Simulation summary

* plumboselite (Pb₃SeO₅) (space group Cmc2₁, #36), freestanding sheet, 2 layers: hybrid DFT (HSE06) electron affinity χ 2.05 eV
* K₂TlVSe₄(001) slab (space group I4̄2m, #121), 11.4 Å film: BEEF-vdW electron affinity χ 4.58 eV
* BaZrN₂(100) slab (space group P4/nmm, #129), 10.3 Å film: DFT-PBEsol electron affinity χ 1.39 eV
* Rb₂PdP₂(100) slab (space group Cmcm, #63), 13.0 Å film: HSEsol electron affinity χ 1.70 eV
* Cs₂PdH₄(100) slab (space group P4₂/mnm, #136), 9.2 Å film: BEEF-vdW electron affinity χ 1.81 eV
* Mg₃N₂(112̄0) slab (space group R3̄c, #167), 10.8 Å film: DFT-PBEsol electron affinity χ 2.47 eV
* ordered Al₀.₅Ga₀.₅N(112̄0) slab (space group P3m1, #156), 7.9 Å film: WC electron affinity χ 3.47 eV
* LaCu₂InO₄(112̄0) slab (space group P3̄m1, #164), 3.6 Å film: HSE12s+SOC electron affinity χ 2.61 eV
* ordered Cd₀.₈Hg₀.₂Se(100) slab (space group I4̄m2, #119), 8.6 Å film: DFT (LDA) electron affinity χ 4.79 eV
* ordered HfS₁.₅Se₀.₅ (space group P3̄m1, #164), freestanding sheet, 2 layers: optB86b-vdW electron affinity χ 5.36 eV
* PbTe₂(001) slab (space group Pnnm, #58), 11.8 Å film: TASK electron affinity χ 3.80 eV
* Ga3AlN2P2 (space group R3m), (11-20) surface, 5.3 Å film: r2SCAN+SOC electron affinity χ 4.44 eV
* Ba₂ThCu₂S₅(010) slab (space group C2/m, #12), 4.1 Å film: DFT (r2SCAN) electron affinity χ 2.06 eV
* Si3Ge2Sn (space group I-4m2), (100) surface, 4.0 Å film, hydrogen-capped: DFT (r2SCAN) electron affinity χ 3.14 eV
* Al₂Se₃(110) slab (space group Imm2, #44), 10.9 Å film: HSE03 electron affinity χ 3.94 eV
* InScO3 (space group R3m), (11-20) surface, 6.8 Å film: DFT (LDA) electron affinity χ 4.05 eV
* BaLaNO (space group R3m), (11-20) surface, 7.5 Å film: vdW-DF electron affinity χ 0.36 eV
* Cs2CaCdI6, (10-10) film, about 7 Å thick, with Br for the outermost I: hybrid DFT (HSE06) electron affinity χ 2.19 eV
* SrPO₃F(001) slab (space group P2₁/c, #14), 6.9 Å film: DFT (r2SCAN) electron affinity χ 1.42 eV
* ordered Cs₀.₂K₀.₈H(100) slab (space group C2/m, #12), 11.7 Å film: hybrid DFT (HSE06) electron affinity χ 0.95 eV
* PtGeS(100) slab (space group Pca2₁, #29), 8.8 Å film: hybrid DFT (HSE06) electron affinity χ 4.56 eV
* In2Ga2P3As (space group Cm), (010) surface, 10.1 Å film: HISS electron affinity χ 3.61 eV
* La₂Pt₂SbP(112̄0) slab (space group P3m1, #156), 4.4 Å film: optB88-vdW electron affinity χ 3.15 eV
* MgCdHgTe₃(010) slab (space group Cm, #8), 6.9 Å film: DFT (LDA) electron affinity χ 4.04 eV